Calculated properties

r2SCAN+rVV10//rev-vdW-DF2 predicts that Ru(10-15) with adsorbed cyclo-CH2CH2CH2CH2CHCH (remark: the same calculation in rev-vdW-DF2 missed its lab check on binding energies) has a G_ads (harmonic), 10 Pa, 200 °C of -0.97 eV, a G_ads (harmonic), 10 Pa, 300 °C of -0.71 eV and a G_ads (harmonic), 10 Pa, 400 °C of -0.45 eV.

one-shot HSE06 on r2SCAN+rVV10 orbitals and geometries predicts that a freestanding (101)-oriented tetragonal ZrO2 (P42/nmc) thin film with a thickness of 6 cation layers (planes indexed in a 3.6 Å × 3.6 Å × 5.2 Å cell, no surface passivation, 1 substitutional Sr (Zr site, 2nd cation layer) and 1 vacant O site per 45 Å² cell) (remark: not checked against measurements; the k-mesh can miss a band edge) has an ionization potential (IP) at the face nearest the dopants of 7.03 eV, an E_vac − E_VBM at the far surface of 7.89 eV, an electron affinity χ on the dopant side of 1.54 eV, an electron affinity Eea of the film face away from the dopants of 2.39 eV and a computed energy gap (counting any surface states) of 5.49 eV.

r2SCAN on r2SCAN+rVV10 geometries predicts that the reaction Si-H + HBr → Si-Br + H2 of one molecule with one Si-H bond in hydrogenated amorphous silicon carbonitride (a-SiCN:H, 39 at.% H, Si36N22C28H54 cell) (single representative site, d(Si–H) = 1.49 Å, attacked Si coordination: 2 H + 2 C, leaving H coordination: 1 Si) (remark: the same calculation in r2SCAN+rVV10 missed its lab check on reaction energies; the glass is a bond-switching model) has an overall reaction energy from the separated molecule and glass to the reacted glass and gaseous by-product (negative if exothermic) of -0.62 eV.

r2SCAN+rVV10 predicts that brookite TiO2 with 2 Ge for Ti in 8 formula units (one quasi-random cell, stress-free, space group Pc) (remark: not checked against measurements; the brookite cell's phonons weren't tested) has a smallest unit-cell parameter of 5.109 angstrom, a median of the lattice constants a, b and c of 5.386 angstrom, a longest lattice parameter of 9.087 angstrom, a volume per f.u. of 31.26 Å³ and a maximum atomic displacement from ideal positions of 0.09 angstrom.

scalar-relativistic MP2 predicts that a single gas-phase pair of neutral Na and Re atoms (lowest-energy state found, separate α and β spatial orbitals) (remark: unlike r2SCAN's) has a net number of unpaired electrons at 2.6 Å of 6.

B3LYP-D4/C-PCM with no outer waters predicts that aqueous [In(CH4N2O)(H2O)5]³⁺ (octahedral, singlet, ligand bound by 1 carbonyl O; ligand, in any protonation state: urea) has an O–H bond length for the most positively charged H of 0.974 angstrom, a zero-point energy of 495.9 kJ/mol and a co-ordination number of the indium centre of 6.

r2SCAN+rVV10 gives Ni_5 cluster on the clean W-terminated WC(0001) surface (lowest-energy structure lying parallel to the surface) a shortest intracluster Ni–Ni distance of 2.57 angstrom, a nearest-neighbor distance to a surface W atom of 2.37 angstrom, a cluster charge by Bader (QTAIM) partitioning of -1.76 e, a net Hirshfeld spin moment of the cluster of 0.0 Bohr magnetons and an E_adh, frozen free-cluster reference (positive = bound) of 15.61 eV.

LAK on r2SCAN geometries gives an In atom (neighbours O at 2.09, 2.12, 2.19, 2.24, 2.35 and 2.49 Å; nearest metal Zn at 2.97 Å; 4.72 Å from the defect) at an O vacancy (charge +1; the missing O was bonded to 1 In and 2 Ga; nearest metals Ga at 1.6 Å, Ga at 2.0 Å, In at 2.5 Å, Zn at 3.4 Å and Zn at 3.5 Å) in amorphous oxide with a metal composition of In:Ga:Zn = 2:1:2 (remark: a learned potential made the glass; the structure isn't a minimum in HSE06; it may ionize in a larger cell; this form is never the stable one in HSE06) a l = 0 component of the spin population in the atom's PAW augmentation sphere of 0.001 electrons, a p component of the local spin magnetization in the PAW sphere of 0.001 electrons and an atomic d spin population ρd within the PAW radius of 0.000 electrons.

r2SCAN+rVV10 predicts that the reaction Ru(EtCp)(NC4H4) → C11H12NRu* + H* (by C-H scission; Ru(EtCp)(NC4H4) = (ethylcyclopentadienyl)(pyrrolyl)ruthenium) on bare Mo(110) (1.12 nm² cell) has an atoms-in-molecules (AIM) charge of the reacting Mo atom at the transition state of 0.34 e, an atoms-in-molecules (AIM) charge of the reacting C atom at the transition state of -0.36 e and an atoms-in-molecules (AIM) charge of the reacting H atom at the transition state of -0.16 e.

PBE0-D3(BJ)//ωB97X-D3(BJ) predicts that the gas-phase dissociative ionization e⁻ + MoCl2(NH2) → MoCl(NH2)⁺ + Cl + 2 e⁻ (remark: not checked against measurements) has a minimum energy thermochemically required for the reaction at 0 K of 11.85 eV.

r²SCAN gives ZnO (P63mc) at a doping level of 1.2×10²¹ cm⁻³ (2.78% substitution of Zn by Sr) (periodically repeated neutral dopants, lattice constants fixed at the undoped r2SCAN values) (remark: not checked against measurements) a mean normal strain (εxx + εyy + εzz)/3 on freeing the cell of 0.528 %, a (c − c₀)/c₀ expected on cell optimisation of 0.385 %, a lattice strain ε⊥c for an unconstrained cell of 0.599 %, a (Δa/a)/N_dopant of 4.49 Å³ and a computed lattice-strain component of ΔEg upon doping of -0.021 eV.

r²SCAN predicts that a Zn atom (bonded to 4 O; 2.47 Å from the defect) at interstitial H (charge +1; as a hydroxyl; nearest metals Zn at 2.5 Å, Zn at 2.5 Å, Zn at 2.5 Å, Ga at 3.2 Å and Ga at 3.2 Å) in amorphous oxide with a metal composition of In:Ga:Zn = 1:2:1 (remark: such values missed their lab check; a learned potential made the glass) has a zinc-67 quadrupolar coupling C_Q of 24.3 MHz and an electric-field-gradient (EFG) asymmetry η of 0.76.

non-spin-polarized r2SCAN+rVV10//rev-vdW-DF2 gives the reaction AlH2(Cp)* → AlH2* + (Cp)* on Al3Ti(110) (remark: the same calculation in rev-vdW-DF2 missed its lab check; these minima needn't be the lowest) a forward Eb with the local minimum just ahead of the TS on the path as initial state of 0.872 eV and an Ea,rev from the local minimum directly following the TS of 0.267 eV.

r2SCAN ΔSCF gives the complex formed by O at an interstitial site and the C self-interstitial in 4H-SiC (4H polytype, charge 0, on the C site with 4 Si at 1.88 to 1.90 Å, atom: C with 2 C at 1.52 to 1.53 Å and 2 Si at 1.72 to 2.01 Å, part of the defect) (remark: such values missed their lab check) a C 1s BE shift referenced to the mean over C sites in the pristine host of -0.39 eV, an initial-state contribution to the C 1s core-level shift relative to the average over C sites in the perfect crystal of -0.33 eV and a ΔEB(C 1s) due to final-state effects (vs. site-averaged C in the pristine host) of -0.06 eV.

r2SCAN+rVV10 gives an antiparallel SnS2 homobilayer with the stacking sequence AbC CbA (compressed along the stacking direction at 4 GPa, stacking written bottom first, anions in caps) (remark: not checked against measurements) a total energy (enthalpy) minus that of the AbC AcB stacking of 270.87 meV per unit cell and a d_int (distance between the layers' facing atomic planes) of 3.306 angstrom.

r2SCAN+rVV10 gives atomic F adsorbed on α-cristobalite SiO2(101) with 4.9 Cl per nm² (coverage 0.61 per nm²) (remark: at best metastable, as a reacted form is lower in r2SCAN+rVV10) a distortion energy of the surface on adsorption of 0.08 eV, an interaction term of the adsorption energy, with adsorbate and surface in their deformed geometries of -0.74 eV, a non-local van der Waals contribution to the adsorption energy of -0.08 eV, a change in zero-point energy upon adsorption of 0.03 eV and a highest-frequency harmonic mode of the adsorbate of 251 cm-1.

ωB97X-D3(BJ) predicts that gaseous Ga(OEt)2⁻ (singlet, anion of: diethoxogallium) has a Hirshfeld atomic charge of Ga of -0.03 e, a least positive Hirshfeld charge on one ethoxo ligand of -0.50 e and a most positive Hirshfeld charge on one ethoxo ligand of -0.47 e.

LAK gives LaPdSn [Pnma] (r2SCAN structure, axes b < a < c) a ballistic-limit conductance per cross-sectional area, current crossing the (001) plane of 0.295 ×10¹⁵ S/m², a ballistic-limit conductance per cross-sectional area, current crossing the (100) plane of 0.316 ×10¹⁵ S/m², a ballistic-limit conductance per cross-sectional area, current crossing the (010) plane of 0.454 ×10¹⁵ S/m², a ballistic-limit conductance per cross-sectional area, current crossing the (110) plane of 0.416 ×10¹⁵ S/m², a ballistic-limit conductance per cross-sectional area, current crossing the (101) plane of 0.321 ×10¹⁵ S/m² and a ballistic-limit conductance per cross-sectional area, current crossing the (011) plane of 0.428 ×10¹⁵ S/m².

optB88-vdW//r2SCAN+rVV10 predicts that the reaction [C5H7O2]* + Mo(MeCp)(CO)2(NO) → [C5H7O2]Mo(MeCp)(CO)(NO)* + CO (Mo(MeCp)(CO)2(NO) = dicarbonyl(methylcyclopentadienyl)(nitrosyl)molybdenum) at a full inhibitor layer of acetylacetone (enol) (bound by Hacac + OH* → C5H7O2* + H2O; 3.6 per nm²) on amorphous Al2O3 with 7.2 OH/nm² (supercell area of 1.11 nm²) (remark: not checked against measurements; one patch of a glass that a learned potential made; the slab has a lower form) has an energy of the adsorbed products relative to the separated reactants of 0.54 eV and a reaction energy between isolated reactants and isolated products of 0.70 eV.

r2SCAN + Landauer transport predicts that the bcc W(110) / 1 atomic plane of rock-salt TiN(001) / bcc W(110) junction (listed from the bottom up, matched at 15:12:15 surface cells, strained by up to 2.2%, each crystal's close-packed rows turned from the last one's by 8° then 8°) (remark: this method missed its lab check on sharp joins of pure metals; an idealized interface; a layer is distorted or partly rebuilt; a lower structure may exist) has an area-normalized resistance of 2.05 fΩ m², an average reflection probability R of 62.1 % and a Landauer G/A of 0.3030 ×10¹⁵ S/m².

harmonic transition-state theory on optB88-vdW//rev-vdW-DF2 gives the surface reaction Pt(CH2CHCH2)_ads → Pt(CH2CHCH)_ads + H_ads on single-crystal Pt(111) (remark: the same calculation in rev-vdW-DF2 missed its lab check on barriers; the barrier may be too low, as DFT didn't follow the whole path) a log10 of the forward rate coefficient in s⁻¹ at 200 °C of 5.8, a log10 of the forward rate coefficient in s⁻¹ at 300 °C of 7.0, a log10 of the forward rate coefficient in s⁻¹ at 400 °C of 7.9 and a lg(k_rev/s⁻¹) at 300 °C, site-normalised, unit coverages of 9.0.

ωB97M-V/SMD//B3LYP-D4 predicts that the second intermediate in the aqueous cleavage of the Ge-O bond of Ge(OH)3-OSi(OH)3 (a cluster model of SiGe's oxide) by HF (3 further explicit waters, etchant at 1 mol/L, associative path; at this point: adduct) has a WBI(Ge–O_leaving) of 0.36, an intrinsic atomic orbital (IAO) charge on the Ge center of 1.79 e, a partial charge on the leaving oxygen from intrinsic atomic orbital analysis of -0.86 e and a Wiberg bond index of the newly formed Ge–F bond of 0.53.

GGA-PBEsol gives PbTiO3 with the perovskite structure (film orientation: (001), biaxial strain: -2%, SG: P4mm) (remark: not checked against measurements) a computed energy gap of 1.69 eV.

HSE06+rVV10 on r2SCAN+rVV10 geometries gives free-standing monolayer 1H-MoS2 with one Re_Mo substitutional defect and one adsorbed Al atom (remark: the same calculation in r2SCAN+rVV10 missed its lab check) an E_ads at the most favorable site, referenced to the isolated atom, positive for binding of 2.02 eV, a penetration transition-state energy vs. free atom of 0.52 eV, an energy at the most stable site relative to an adatom on the pristine sheet of -0.34 eV and an energy relative to an adatom on the pristine sheet at the transition state for passing through of 2.20 eV.